Simulation summary

When substitutional Sb on the Ge site in scheelite zirconium orthogermanate (in the growth that favours it most) is calculated with r2SCAN with HSE06 band edges (remark: further charges may be stable), the E_form (E_F at midgap) is 0.68 eV.
We ran r2SCAN on alpha-lead(II) orthovanadate and found that its square root of the a-axis mean-square displacement of O at 298 K is 0.129 Å, its b-axis RMS displacement of O at 298 K is 0.130 Å and its rms displacement of O along c at 298 K is 0.127 Å.
When a cubic GaAs(100)/tetragonal AlGaAs2(001) [zincblende (100)] stack, lattice match 4 is calculated with r2SCAN+rVV10, the work of separation is 2.57 J m⁻².
When Zn6IrNi2 [P-3m1] is calculated with r2SCAN, the modulus of the iridium nuclear quadrupole coupling e²Qq/h is 106 MHz and the highest zero-field quadrupole resonance frequency of the Ir nuclei is 53.2 MHz.
When CrCo2Te6 [R3] is calculated with r2SCAN, the stiffness matrix element C14 is 2.3 GPa.
We ran GW (G0W0@HSE06) on ZnRhF6 [R-3] and found that its calculated minimum vertical gap between the valence and conduction bands is 3.85 eV, its VBM splitting between the two spin channels is 0.28 eV and its magnitude of the conduction-band-edge exchange splitting is 2.06 eV.
We ran r2SCAN on PtPdBaO6 [P312] and found that its Ba RMS displacement per axis at 0 K is 0.040 Å, its Pd RMS displacement per axis at 0 K is 0.032 Å, its Pt RMS displacement per axis at 0 K is 0.029 Å and its O RMS displacement per axis at 0 K is 0.058 Å.
We ran r2SCAN on 193Ir Mössbauer spectroscopy of Ir2Rh3Cr4 [C2/m] and found that its electric quadrupole splitting at the iridium nucleus is 1.00 mm/s, its V_zz(Ir) is 6.44 ×10²¹ V/m² and its η of the EFG at Ir is 0.26.